Simulation summary

## Ti7KC26S14 (P3, no. 143)
r2SCAN+rVV10, harmonic results
min. optical phonon freq. at Γ (DFT-r2SCAN, neg. if imag.): 13 cm^-1
r2SCAN maximum zone-center phonon frequency without the nonanalytic correction: 1583 cm^-1
DFT (r2SCAN) frequency of the lowest-lying period-doubling lattice mode (imaginary taken as negative): 2 cm^-1
most negative vibrational frequency with the r2SCAN meta-GGA (0 if all frequencies are real): 0 cm^-1
r²SCAN maximum phonon frequency ω_max: 1622 cm^-1
average phonon frequency (r2SCAN): 611 cm^-1